First-principles data

- BiSe2 (C2/m): the learned potential PET-MAD, at its own relaxed structure and not DFT's MLIP-relaxed volume 29.11 Å³/atom, E_f (MLIP energies, MLIP-relaxed geometries) -0.328 eV atom⁻¹, MLIP energy above competing phases (MLIP-relaxed structures) 36 meV per atom
- Cs2PtHgCd (Immm): the learned potential PET-MAD, at its own relaxed structure and not DFT's MLIP-relaxed volume 34.37 Å³/atom, E_f (MLIP energies, MLIP-relaxed geometries) -0.306 eV atom⁻¹, MLIP energy above competing phases (MLIP-relaxed structures) -13 meV per atom
- Th3Be2Si3F (P-62m): the learned potential PET-MAD, at its own relaxed structure and not DFT's MLIP-relaxed volume 19.92 Å³/atom, E_f (MLIP energies, MLIP-relaxed geometries) -1.122 eV atom⁻¹, MLIP energy above competing phases (MLIP-relaxed structures) 86 meV per atom
- RhH2 (P63mc): the learned potential PET-MAD, at its own relaxed structure and not DFT's MLIP-relaxed volume 6.71 Å³/atom, E_f (MLIP energies, MLIP-relaxed geometries) 0.079 eV atom⁻¹, MLIP energy above competing phases (MLIP-relaxed structures) 79 meV per atom
- AuHg4 (I4/mmm): the learned potential PET-MAD, at its own relaxed structure and not DFT's MLIP-relaxed volume 24.91 Å³/atom, E_f (MLIP energies, MLIP-relaxed geometries) 0.181 eV atom⁻¹, MLIP energy above competing phases (MLIP-relaxed structures) 190 meV per atom
- Na2SrPdBi4 (P4/nmm): the learned potential PET-MAD, at its own relaxed structure and not DFT's MLIP-relaxed volume 28.53 Å³/atom, E_f (MLIP energies, MLIP-relaxed geometries) -0.521 eV atom⁻¹, MLIP energy above competing phases (MLIP-relaxed structures) 16 meV per atom
- Ba2Pt2Hg (Immm): the learned potential PET-MAD, at its own relaxed structure and not DFT's MLIP-relaxed volume 27.03 Å³/atom, E_f (MLIP energies, MLIP-relaxed geometries) -0.787 eV atom⁻¹, MLIP energy above competing phases (MLIP-relaxed structures) 28 meV per atom
- TiNb (P4/mmm): the learned potential PET-MAD, at its own relaxed structure and not DFT's MLIP-relaxed volume 17.51 Å³/atom, E_f (MLIP energies, MLIP-relaxed geometries) 0.084 eV atom⁻¹, MLIP energy above competing phases (MLIP-relaxed structures) 84 meV per atom
- CaRh2SnO6 (C2/m): the learned potential PET-MAD, at its own relaxed structure and not DFT's MLIP-relaxed volume 13.30 Å³/atom, E_f (MLIP energies, MLIP-relaxed geometries) -1.682 eV atom⁻¹, MLIP energy above competing phases (MLIP-relaxed structures) 41 meV per atom
- Ba2Hg2Pb (Immm): the learned potential PET-MAD, at its own relaxed structure and not DFT's MLIP-relaxed volume 35.19 Å³/atom, E_f (MLIP energies, MLIP-relaxed geometries) -0.640 eV atom⁻¹, MLIP energy above competing phases (MLIP-relaxed structures) 35 meV per atom
- KNi3SnS2 (R-3m): the learned potential PET-OMATPES, at its own relaxed structure and not DFT's MLIP-relaxed volume 20.54 Å³/atom, E_f (MLIP energies, MLIP-relaxed geometries) -0.540 eV atom⁻¹, MLIP energy above competing phases (MLIP-relaxed structures) 101 meV per atom
- TiAsS (Immm): the learned potential PET-MAD, at its own relaxed structure and not DFT's MLIP-relaxed volume 16.97 Å³/atom, E_f (MLIP energies, MLIP-relaxed geometries) -1.084 eV atom⁻¹, MLIP energy above competing phases (MLIP-relaxed structures) 75 meV per atom
- Li2SrPdBi4 (P4/nmm): the learned potential PET-MAD, at its own relaxed structure and not DFT's MLIP-relaxed volume 26.19 Å³/atom, E_f (MLIP energies, MLIP-relaxed geometries) -0.534 eV atom⁻¹, MLIP energy above competing phases (MLIP-relaxed structures) 42 meV per atom
- CuZn5 (Cmmm): the learned potential PET-MAD, at its own relaxed structure and not DFT's MLIP-relaxed volume 13.53 Å³/atom, E_f (MLIP energies, MLIP-relaxed geometries) -0.036 eV atom⁻¹, MLIP energy above competing phases (MLIP-relaxed structures) 39 meV per atom
- InNH2 (Pmn21): the learned potential PET-MAD, at its own relaxed structure and not DFT's MLIP-relaxed volume 13.33 Å³/atom, E_f (MLIP energies, MLIP-relaxed geometries) -0.076 eV atom⁻¹, MLIP energy above competing phases (MLIP-relaxed structures) 167 meV per atom
- Ca4Ga2N3H (P4mm): the learned potential PET-MAD, at its own relaxed structure and not DFT's MLIP-relaxed volume 15.62 Å³/atom, E_f (MLIP energies, MLIP-relaxed geometries) -0.816 eV atom⁻¹, MLIP energy above competing phases (MLIP-relaxed structures) 66 meV per atom
- ThNbB4 (P6/mmm): the learned potential PET-MAD, at its own relaxed structure and not DFT's MLIP-relaxed volume 11.06 Å³/atom, E_f (MLIP energies, MLIP-relaxed geometries) -0.688 eV atom⁻¹, MLIP energy above competing phases (MLIP-relaxed structures) 10 meV per atom
- Li8SrSn (R3m): the learned potential PET-MAD, at its own relaxed structure and not DFT's MLIP-relaxed volume 22.99 Å³/atom, E_f (MLIP energies, MLIP-relaxed geometries) -0.169 eV atom⁻¹, MLIP energy above competing phases (MLIP-relaxed structures) 54 meV per atom
- Sr3Cu2Sb4I2 (I4/mmm): the learned potential PET-MAD, at its own relaxed structure and not DFT's MLIP-relaxed volume 29.08 Å³/atom, E_f (MLIP energies, MLIP-relaxed geometries) -0.943 eV atom⁻¹, MLIP energy above competing phases (MLIP-relaxed structures) 68 meV per atom
- GaBAs2 (I-42d): the learned potential PET-MAD, at its own relaxed structure and not DFT's MLIP-relaxed volume 17.63 Å³/atom, E_f (MLIP energies, MLIP-relaxed geometries) -0.174 eV atom⁻¹, MLIP energy above competing phases (MLIP-relaxed structures) 107 meV per atom
- CaReH8 (P1): the learned potential PET-MAD, at its own relaxed structure and not DFT's MLIP-relaxed volume 8.74 Å³/atom, E_f (MLIP energies, MLIP-relaxed geometries) -0.202 eV atom⁻¹, MLIP energy above competing phases (MLIP-relaxed structures) 78 meV per atom
- NbWSe6 (Pm): the learned potential PET-MAD, at its own relaxed structure and not DFT's MLIP-relaxed volume 23.56 Å³/atom, E_f (MLIP energies, MLIP-relaxed geometries) -0.486 eV atom⁻¹, MLIP energy above competing phases (MLIP-relaxed structures) 158 meV per atom
- BaPdBi (P213): the learned potential PET-MAD, at its own relaxed structure and not DFT's MLIP-relaxed volume 31.92 Å³/atom, E_f (MLIP energies, MLIP-relaxed geometries) -0.818 eV atom⁻¹, MLIP energy above competing phases (MLIP-relaxed structures) 35 meV per atom
- Zr3ON (R3m): the learned potential PET-MAD, at its own relaxed structure and not DFT's MLIP-relaxed volume 14.72 Å³/atom, E_f (MLIP energies, MLIP-relaxed geometries) -1.845 eV atom⁻¹, MLIP energy above competing phases (MLIP-relaxed structures) 177 meV per atom